Task: estimate the r2SCAN result for the BiS2Sc(010) surface (C2/c) (5.5 Å film).
Answer: ⟨dNN⟩ 2.555 Å, film thickness t from the outermost nuclear positions 3.805 Å and min. internuclear distance 2.451 Å

Q: What does HSE06 give for the BrCl4Na5(110) surface (C2/m) (3.8 Å film)?
A: The ⟨dNN⟩ is 2.652 Å, the film thickness t from the outermost nuclear positions is 2.829 Å and the min. internuclear distance is 2.599 Å.

Q: What does r2SCAN give for the (11-20) surface of Ti2GaC (R-3m) (6.1 Å film)?
A: The ⟨dNN⟩ is 2.197 Å, the film thickness t from the outermost nuclear positions is 4.494 Å and the min. internuclear distance is 2.009 Å.

Q: What does r2SCAN give for the In2SbTe(110) surface (P4/mmm) (6.1 Å film)?
A: The ⟨dNN⟩ is 2.946 Å, the film thickness t from the outermost nuclear positions is 3.488 Å and the min. internuclear distance is 2.895 Å.